[r2SCAN] B1 AsYb: formation energy = -1.40 eV per atom; vs measured: formation enthalpy -61.8 kcal/mol (NaCl structure)